Computed values

crystal	case	method	remark	axial hyperfine parameter b of ⁹¹Zr (defined by A∥ = a + 2b) [MHz]
monoclinic zirconium(IV) oxide	Ru(Zr) defect, charge -3, spin 1/2, about C1 symmetry, nucleus: Zr with 7 O at 2.01 to 2.30 Å and 1 Ru at 2.79 Å, 2.79 Å from the atom with the most spin	HSE06	hardly checked against measurements for such a metal; this charge is never the stable one; the isotropic part lacks core polarization	0.71